DFT results

| formula | symmetry | case | functional | remark | result |
|---|---|---|---|---|---|
| dication [Pb(C2H3N3)(H2O)5]²⁺ in water | - | distorted pentagonal pyramidal, singlet, ligand bound by 1 ring N, protonated at ring N; ligand, in any protonation state: 1,2,4-triazole | B3LYP-D4/C-PCM with no outer waters | - | Pb-N(ring) coordination bond length 2.461 Å; min. Pb–water bond length 2.654 Å; length of the longest lead–water bond 2.716 Å |
| cubic aluminum | #225 | substitutional-interstitial Ru-H pair (Ru on the Al site), separated by 3.34 Å, 3 host atoms adjacent to both, 6 Al around H, 108-site supercell | r2SCAN | - | nearest H–Al separation 1.96 Å |
| corundum (alumina) | - | H interstitial paired with Mg on the Al site, most stable geometry for each charge state | DD-r2SCAN | the pair may not be bound; not checked against measurements | ε(2−/0) − Ev 7.19 eV; pressure coefficient of the (0/-2) transition level relative to the valence band maximum 13 meV/GPa; shift per unit pressure of the (0/-2) trap depth measured from the conduction band edge, EC − ET 37 meV/GPa |
| a-SiCN:H with 21 at.% H (modeled as Si46N32C26H28) | - | one CH4 molecule, diffusion bottleneck of a single cell, ring with 7 Si, 2 C and 5 N, center 0.42 Å from the nearest atom of the guest-free host, shortest contact d(H–Si) = 1.86 Å | PBE0-D3(BJ) on r2SCAN+rVV10 geometries | not checked against measurements; the glass is a bond-switching model; bonds of the glass change; for the intact gas, which may also react with the glass | permeation barrier (highest point on the lowest-barrier path through the glass, relative to the free gas) 6.26 eV; migration energy Em (deepest site to the peak of the lowest-barrier path across the glass) 6.46 eV |
| CHCHCCCHCHCC(ads) → CCCHCHCC(ads) + C2H2(ads) on mixed-terminated (Al/Ir) IrAl(110) | - | - | optB88-vdW//rev-vdW-DF2 | the same calculation in rev-vdW-DF2 missed its lab check | energy barrier for the surface reaction from the adsorbed initial state 1.53 eV |
| silicon (100) surface in the 2×1 reconstruction with one fluorine atom bonded to each dimer atom | - | Cl atom (bonded to Si of the surface; one of 2 alike) of reacted Cl2 (split into 2 × Cl (on Si)), adsorbed at a surface density of 0.85 × 10¹⁴ per cm² | HSE06 ΔSCF on r2SCAN+rVV10 geometries | other products may be lower | Cl 2p3/2 binding energy (referenced to the vacuum level of the adsorbate-free surface, calibrated to one measured line) 205.45 eV |
| monoclinic IGZO | #10 | Sn on the Ga site paired with N on the O site, Ga and Zn ordered in rows, charge +1, spin 1/2, on the O site with 2 Ga and 2 Zn at a mean 2.03 Å, about C1 symmetry, nucleus: Ga with 4 O at 1.86 to 2.23 Å and 1 N at 1.92 Å, 1.92 Å from the atom with the most spin | HSE06 | the isotropic part lacks core polarization | Fermi contact term for ⁶⁹Ga -101 MHz; ⁶⁹Ga anisotropic hyperfine parameter b (A∥ = a + 2b) -1.19 MHz |
| unimolecular decomposition of the free Si(O)H(OH) cation to H + SiO(OH)⁺ | - | - | ωB97M-V//ωB97X-D3(BJ) | not checked against measurements | fragmentation energy at 0 K 2.40 eV |
| methylated amorphous SiO2 (a model of SiOCH), with 2.8 Si-CH3 and 1.4 OH per nm² | - | reaction pyrrole → NC4H4* + H* (by N-H scission, opening one of the surface's Si-O bonds), 1.45 nm² cell | optB88-vdW//r2SCAN+rVV10 | r2SCAN+rVV10 missed its lab check on barriers; one patch of a glass that a learned potential made; the slab may have a lower form | activation barrier from the adsorbed state 2.13 eV; ETS − E(separated reactants) 1.32 eV |
| monoclinic ZrO2(-111) hydroxylated to 4.5 bridged OH groups/nm² | - | surface Zr atom (bonded to 6 O, and to S of the adsorbate; 1.8 Å below the adsorbate-free surface's top heavy atom; one of 2 alike) beside reacted H2S (split into SH (on Zr) and H (on O)), adsorbed at a surface density of 0.75 × 10¹⁴ per cm² | r2SCAN ΔSCF on r2SCAN+rVV10 geometries | its lab check passed, but had no case like this; other products may be lower; less sure for a transition metal in a compound | Zr 3d5/2 binding energy shift relative to the substrate peak -0.02 eV; initial-state term of ΔEB(Zr 3d5/2) relative to the substrate line 0.02 eV; relaxation contribution to the Zr 3d5/2 chemical shift with respect to the substrate peak -0.04 eV |
| the reaction SiHF3* → SiHF2* + F* on Si-terminated PtSi(011) (axes b < a < c) | - | - | RPBE//rev-vdW-DF2 | - | saddle-point energy with respect to the gaseous reactant 1.21 eV |
| Hf0.5Zr0.5O2:C (12.5 cat%) in the monoclinic P21/c phase | - | σ = 0, single SQS configuration, Hf14Zr14C4O64 | HSE06 on r2SCAN+rVV10 geometries | not checked against measurements | highest occupied energy level vs. that of the polar Pca2_1 polymorph, aligned on the anions 0.72 eV; anion-aligned conduction band edge, with the polar Pca21 phase's conduction band edge as zero 0.11 eV |
| gas-phase dissociation BCl(NEt2) → BCl + NEt2 | - | - | r2SCAN-D4//ωB97X-D3(BJ) | not checked against measurements | BDE(0 K) 3.81 eV |
| the reaction Ir(CO)2* → Ir(CO)* + CO* on Ir(111) | - | - | optB88-vdW//rev-vdW-DF2 | this method puts whole depositions too far uphill | ΔrE for separately adsorbed species -0.03 eV |
| gas-phase reaction Mg(thd)2 + HF → MgF(thd) + Hthd | - | thd: 2,2,6,6-tetramethyl-3,5-heptanedionato | ωB97M(2)//PBE0-D3(BJ) | not checked against measurements | reaction enthalpy at 298 K 72.9 kJ/mol |
| Co at the Σ3 (111)[1-10] symmetric tilt grain boundary (coherent twin) in fcc Cu | - | substituting for Cu, 1.51 solute atoms per nm² | r2SCAN + Landauer transport | this method missed its lab check on pure metals' clean boundaries; the solute hardly binds there; the solute's site lies off the boundary plane; the functionals differ widely on the added resistance; what a magnetic solute adds depends strongly on the functional; may not be converged | excess specific resistance relative to the clean boundary 0.0295 fΩ m²; Sharvin-corrected specific resistance 0.0546 fΩ m²; average reflection probability R 5.74 %; Landauer conductance divided by cross-sectional area 1.052 ×10¹⁵ S/m² |